Task: estimate the HSE06 ΔSCF on r2SCAN+rVV10 geometries result for a surface In atom (bonded to 6 O; 1.7 Å below the adsorbate-free surface's top heavy atom) beside reacted acetylacetone (enol) (split into C5H7O2 (on In) and H (on O)) on OH-terminated bixbyite In₂O₃(111) with a bridging OH density of 3.4 nm⁻² (adsorption density 0.56 nm⁻²) (remark: other products may be lower).
Answer: core-level In 3d5/2 binding-energy shift (relative to the substrate's own line) 0.29 eV